First-principles data

formula, space group, system, method, remark, result
Nb4V2C3, P31m, -, r2SCAN, -, volume 13.1 Å³ per atom
MgHf4InN2, P-6m2, -, r2SCAN, -, density of states within about 0.4 eV of the Fermi level 0.397 states/eV per atom
Hf3ZrS2Se6, -, sheet, r2SCAN+rVV10, -, electron affinity 5.08 eV
orthorhombic Mo₂Ir₅Pt, "Amm2, No. 38", -, PBEsol, -, formation energy -0.31 eV per atom
trigonal ZrSn₃S₈, "P3̄m1, No. 164", "P atom occupying a S lattice site (P_S) (site 4 of 4), 1 in 24", r2SCAN+D3(BJ), -, net spin moment of the cell 1 μB; largest spin moment on one atom 0.303 μB
tetragonal Pt₈Ge(001) surface, "I4/mmm, No. 139", 4.0 Å film, MACE-MPA-0 (machine-learned potential), -, surface energy 1.70 J/m²
tetragonal Sn₃GeSi₂, "I4̄m2, No. 119", -, GFN1-xTB (tight binding), -, volume 27.7 Å³ per atom
Cd3Hg5Be2S2Te8, Pm, -, PBEsol, -, formation energy -0.22 eV per atom
Ni4Ag3In3, P-3m1, "neutral Ni interstitial, 30-atom cell, from the pure elements", HSE06, doubtful: it includes the strain energy of another functional's geometry, formation energy -0.37 eV
tetragonal Al₂SbBi(110) surface, "I4̄2d, No. 122", 8.8 Å film, sX-LDA, -, ionization energy 4.92 eV
hexagonal HfNbN₂, "P6̄m2, No. 187", "Bi atom occupying a Nb lattice site (Bi_Nb) (site 1 of 2), 1 in 12", r2SCAN, -, lattice constant a 3.079 Å; lattice constant c 16.59 Å; mean distance from the doped site to its 6 nearest neighbours 2.421 Å; change in volume per atom 2.029 %
tetragonal GaAlAsSb, "P4̄m2, No. 115", "neutral Al vacancy (V_Al) (next to 4 Sb), 32-atom cell, from the pure elements", PBEsol, doubtful, formation energy 1.93 eV
MnCo3Ga2, Cmmm, "(010) surface, 11.9 Å film", HSE06, doubtful, work function 4.56 eV
Ga3AlSe4, P63mc, "neutral Se vacancy (site 4 of 4), 48-atom cell", r2SCAN+D3(BJ), -, computed widest gap near the Fermi level 0.681 eV; computed gap between filled and empty levels 0.681 eV
monoclinic NbSn₂S₄Se₂, "C2/m, No. 12", "neutral Se vacancy (V_Se), 27-atom cell", HSE06+D3(BJ), -, density of states within about 0.4 eV of the Fermi level 0.210 states/eV per atom
orthorhombic FeIr₂Co₄, "Amm2, No. 38", -, r2SCAN, -, formation energy 0.00 eV per atom